Crystal	Case	Method	Remark	Log10 of the equilibrium fractional coverage by the intact molecule, ignoring reactions (400 °C)
amorphous SiO$_{2}$ film surface with an areal OH density of 4.1/nm²	MoO2Br2 adsorbed on a full inhibitor layer of acetic acid (bound by AcOH + OH* → C2H3O2* + H2O; 3.4 per nm²), less one molecule per cell,, 1.45 nm² surface unit cell, gas-phase pressure of 10 Pa	transition-state theory on r2SCAN+rVV10	not checked against measurements; one patch of a glass that a learned potential made; the slab has a lower form; with estimated vibrations	-7.4